Compound	Space group	System	Theory	Result
CoPtSi4	R-3m	-	PET-OMat-S (machine-learned potential)	elastic constant C44 31.78 GPa; Poisson's ratio (Hill average) 0.374; longitudinal speed of sound in a polycrystal 5.454 km/s; transverse speed of sound in a polycrystal 2.447 km/s; elastic Debye temperature 336.8 K
LiBiV4O12	P-1	at 5 GPa	DFT-PBEsol	calculated smallest direct gap 1.309 eV
Sn4SiC3	P3m1	-	rev-vdW-DF2	energy of formation 0.91 eV per atom
Co1 Cu3	No. 47	-	SevenNet-l3i5 (machine-learned potential)	volume 11.6 Å³ per atom
chalcopyrite ZnSiP$_{2}$	No. 122	-	DFT-PBEsol	lowest optical phonon at the zone centre (negative if imaginary) 101.6 cm⁻¹
Ag9 In1 Sb1 Sn1	No. 99	under uniaxial strain of +2.4% in the [110] direction, other dimensions fixed	SevenNet-l3i5 (machine-learned potential)	energy relative to the unstrained cell 2.890 meV/atom; uniaxial stress, positive in tension 1.878 GPa
Cr2MoO9	Cmmm	-	DFT-PBEsol	net moment 0.02 μB per atom
Ge7 Si6 Sn1	No. 5	-	DFT-HSE06	calculated smallest direct gap 1.479 eV